Calculated properties

- gaseous RhCp(CO)(N2), name: carbonyl(cyclopentadienyl)(dinitrogen)rhodium: ωB97X-D3(BJ) energy of zero-point vibrations 2.763 eV
- gaseous Al(O)Me, name: methyloxoaluminium: ωB97X-D3(BJ) energy of zero-point vibrations 1.056 eV, lowest harmonic vibrational wavenumber 175 cm-1, maximum harmonic vibrational wavenumber 3155 cm-1
- gaseous GeH2(PH3), name: dihydrido(phosphine)germanium: CCSD(T)//ωB97X-D3(BJ) (remark: not checked against measurements) VIE 8.32 eV, adiabatic ionization potential 7.62 eV, adiabatic electron affinity (anion is a weakly bound complex of fragments) 0.42 eV, vertical detachment energy of the anion (weakly bound fragments) 1.16 eV
- (10$\bar{1}$0)-oriented AlN whose outermost Al atoms each carry one OH and whose outermost N atoms each carry one H, O atom (in ClMoO2; bonded to Mo; one of 2 alike) of the adsorbed product of the step O-H* + MoO2Cl2 → O-MoO2Cl* + HCl, surface coverage 1.08 nm⁻²: r2SCAN ΔSCF on r2SCAN+rVV10 geometries (remark: not checked against measurements; the surface is metastable, as it has a lower form; the product may have lower forms) E$_B$(O 1s) − E$_B$(O 1s, O bonded to Mo in MoO$_2$Cl$_2$ gas) -2.69 eV, initial-state contribution to the oxygen 1s chemical shift from oxygen bonded to molybdenum in MoO$_2$Cl$_2$ vapour -1.53 eV, screening term in ΔE$_B$(O 1s) relative to Mo-bound O in MoO$_2$Cl$_2$(g) -1.16 eV
- a-Si$_3$N$_4$ surface bearing 4.3 NH$_2$ groups and 4.3 NH groups per nm², reaction N-H* + MoO2Cl2 → N-MoO2Cl* + HCl at a full inhibitor layer of HCOOH (bound by HCOOH + NH2* → CHO2* + NH3; 4.3 per nm²), less one molecule per cell,, 1.16 nm² periodic slab, gas held at 10 Pa: transition-state theory on r2SCAN+rVV10 (remark: not checked against measurements; its edge-sharing tetrahedra may be unusually reactive; one patch of a glass that a learned potential made; the slab has a lower form; with estimated vibrations) log10 of the site-normalized net reaction rate in s⁻¹ at 250 °C, with competing channels neglected -0.5, log10 of the site-normalized net reaction rate in s⁻¹ at 400 °C, with competing channels neglected -0.3, log10 of the site-normalized net reaction rate in s⁻¹ at 550 °C, with competing channels neglected -0.2
- InGaZnO4 (R3m) with La on 25% of the In sites (3.1×10²¹ cm⁻³), crystal with Ga and Zn in separate layers, periodic array of neutral dopants, at the undoped r2SCAN lattice, no spin-orbit coupling: r2SCAN (remark: not checked against measurements) shift of the valence band maximum on doping, referenced to the host atomic cores 0.001 eV, fraction of spectral weight preserved at the valence band edge 96 %, La share of the VB edge 0.4 %, ΔE$_C$ on doping (host-core aligned) 0.327 eV, spectral weight P$_{Km}$(k) of the conduction band edge state 86 %, lanthanum character of the conduction band edge 0.7 %
- hydroxylated m-ZrO$_2$($\bar{1}$11) slab with 4.5 bridge-bonded OH per nm² of surface, surface Zr atom (bonded to 6 O, and to O of the adsorbate; 1.8 Å below the adsorbate-free surface's top heavy atom) beside intact adsorbed MoO2Cl2, surface coverage 0.75 nm⁻²: HSE06 ΔSCF on r2SCAN+rVV10 geometries (remark: its lab check passed, but had no case like this; a bond of the surface opens; less sure for a transition metal in a compound) Zr 3d5/2 CLS relative to the substrate component 0.14 eV
- fluorine incorporated in place of oxygen in an amorphous In-Ga-O network (In-to-Ga ratio of 1 to 2), at an O site with original Ga–O bond lengths of 1.86, 1.87 and 2.06 Å, E$_F$ at the CBM, referenced to ½F$_2$ and ½O$_2$: r2SCAN (remark: a learned potential made the glass; not checked against measurements; one site in one model; includes a lasting rearrangement of the glass) E^f (q = -1) 1.43 eV